DFT results

With isotropic Eliashberg theory in PBEsol, we obtain for ThBeB (thorium beryllium boride) [#187] an isotropic Eliashberg Tc of 6.7 K.

Calculations on AuCdPb intermetallic [#216] with isotropic Eliashberg theory in PBEsol yield an isotropic Eliashberg Tc of 0.2 K.